DFT results

Task: estimate the rev-vdW-DF2 result for cyclo-CH2CH2CH2CH2CH2CH2CH2CH_ads at the Rh(100) surface.
Answer: shortest adsorbate-to-substrate C–Rh bond distance 2.09 angstrom, shortest adsorbate-to-substrate H–Rh bond distance 1.91 angstrom, intramolecular C–H bond length of the adsorbed species 1.15 angstrom and d_max(C-C) within the adsorbate 1.55 angstrom

Task: estimate the rev-vdW-DF2 result for CH3 adsorbed on (110)-oriented RhAl with Al/Rh termination after predeposition of 15.8 Rh atoms/nm² (1.01 nm² cell).
Answer: shortest adsorbate-to-substrate C–Rh bond distance 2.18 angstrom, shortest adsorbate-to-substrate H–Rh bond distance 2.02 angstrom and maximum C-H bond length within the adsorbate 1.14 angstrom